Crystal  Space group  System  Functional  Remark  Tensile surface stress averaged over directions [N/m]
Bi2 Th1  P4/nmm, No. 129  (001) surface plane, terminated by Bi over Th  r2SCAN+rVV10  -  1.4
Sc2GeS4  Pnma  (100) surface, ending in S over Ge  r2SCAN meta-GGA  -  -0.2
Nb2CS MAX phase  P63/mmc  (0001) surface, ending in half a plane of S over Nb  r2SCAN meta-GGA  -  2.7
B2 Li2 Na2 O5  Cmcm, No. 63  (001) surface plane, terminated by half a plane of Na over Li  r2SCAN meta-GGA  -  0.4
Au3 Ca5  I4/mcm, No. 140  (001) surface plane, terminated by half a plane of Au over 2 Ca  r2SCAN meta-GGA  -  -0.4
Cu1 P1 Zr4  P4/mcc, No. 124  (100) surface plane, terminated by half a plane of Cu over Zr  r2SCAN meta-GGA  -  1.9
Nb2 Pt1 Rh1  I4/mmm, No. 139  (001) surface plane, terminated by half a plane of RhPt over 2 Nb  r2SCAN meta-GGA  -  2.4
Se2 Tb1 Tl1  R-3m, No. 166  (10-110) surface plane, terminated by Se over TlTb  r2SCAN+rVV10  4f levels left out  0.3
Ba1 Mo2 O12 P3  R-3c, No. 167  (10-14) surface plane, terminated by 2 O over Mo  r2SCAN meta-GGA  -  0.0
Cl1 Er1 H2 O2  P21/m, No. 11  (001) surface plane, terminated by Cl over H  r2SCAN+rVV10  4f levels left out  0.1
kotoite-type cadmium orthoborate  -  (011) surface plane, terminated by O over CdO  r2SCAN meta-GGA  -  0.4
Hf1 In1 Pd2  Fm-3m, No. 225  (111) surface plane, terminated by half a plane of In over Pd  r2SCAN meta-GGA  -  2.2